Calculated properties

formula, space group, system, method, remark, result
Al2In3PSb4, No. 160, -, DFT-HSE06, -, calculated smallest direct gap 0.242 eV
Cr5Re, No. 2, -, DFT-HSE06, -, density of states within about 0.4 eV of the Fermi level 0.553 states/eV per atom
H6PtSr2, No. 64, "(110)-oriented surface, film thickness 10.3 Å", vdW-DF2, -, electron affinity 2.35 eV
Ca2HfO4, No. 55, -, DFT-HSE06, -, lattice constant a 5.709 Å; lattice constant b 9.883 Å; lattice constant c 3.264 Å; density 5.820 g/cm³; mean distance to the nearest neighbour 2.164 Å; shortest distance between two atoms 2.062 Å
CaIrMg2, No. 63, "(110)-oriented surface, film thickness 11.7 Å", r2SCAN+SOC, -, work function 3.54 eV
BaGaZn, No. 62, "neutral vacant zinc site (VZn), 24-atom supercell, referenced to the pure elements", r2SCAN+D4, -, formation energy 0.88 eV
Cd3Mg2S4Se, No. 160, "(11-20)-oriented surface, film thickness 4.1 Å", HSE12s, -, electron affinity 3.39 eV
Ge4Mo3Zr2, No. 14, -, DFT-PBEsol, -, volume 16.3 Å³ per atom
CdHgMg2Te4, No. 156, -, r2SCAN+D3(BJ)+SOC, doubtful: it includes the strain energy of another functional's geometry, formation energy -0.68 eV per atom
GaAl4P2Sb3, Cm, -, SevenNet-l3i5 (machine-learned potential), -, volume 25.9 Å³ per atom
Fe5Ni7, No. 12, -, EAM (force field), -, bulk modulus 146 GPa
MgTe4Y2, No. 141, "copper atom occupying a magnesium lattice site (CuMg), substituted fraction x = 1/4", WC, doubtful: it includes the strain energy of another functional's geometry, substitution energy 2.42 eV
F6GaNb, No. 149, "neutral gallium interstitial (Ga_i), 24-atom simulation cell", DFT-PBEsol, -, net spin moment of the cell 1 μB
TlHgInBr5Cl, P1, -, DFT-r2SCAN, -, density 5.095 g/cm³; mean distance to the nearest neighbour 2.665 Å; lattice constant a 6.815 Å; lattice constant b 7.103 Å; lattice constant c 7.272 Å; mean distance from Cl to its 2 nearest neighbours 2.729 Å
AuGaZr, No. 216, -, DFT-r2SCAN, -, formation energy -0.65 eV per atom
AgFSrTe, No. 129, "(100)-oriented surface, film thickness 4.3 Å", DFT-PBEsol, -, ionization potential 3.91 eV
FeIr2Rh, No. 139, -, DFT-HSE06, -, calculated band gap 0.00 eV
AcGaF6, R-3m, "(11-20) surface, 7.1 Å film", GAM, -, calculated smallest direct gap 6.288 eV
Cu4P2Sc, No. 166, "(11-20)-oriented surface, film thickness 9.8 Å", MGGAC, -, work function 4.47 eV
Cd3PbS4, No. 6, "neutral oxygen at an interstitial site (O_i), 32-atom simulation cell", DFT-HSE06, -, calculated widest gap near the Fermi level 1.167 eV; calculated gap between filled and empty levels 0.188 eV
SbSiV, No. 129, "molybdenum atom occupying a vanadium lattice site (Mo_V), substituted fraction x = 1/8", optB86b-vdW, doubtful: it includes the strain energy of another functional's geometry, substitution energy 0.30 eV
CaCo3O12V4, No. 204, "chlorine atom occupying an oxygen lattice site (Cl_O), substituted fraction x = 1/24", DFT-r2SCAN, "doubtful: the cells may differ in a second way, such as a distortion that only some of them made, so their differences needn't come from the stated change", spin polarisation near the Fermi level 49.51 %; net spin moment of the cell 23 μB; largest spin moment on one atom 2.583 μB
MgLa2InN, P4/mmm, "Pb substituting for Mg, 1 in 6", DFT (LDA), -, density of states within about 0.4 eV of the Fermi level 0.445 states/eV per atom
InSe, No. 59, "tin atom occupying an indium lattice site (SnIn) (6-fold site), substituted fraction x = 1/12", MGGAC, -, density of states within about 0.4 eV of the Fermi level 0.146 states/eV per atom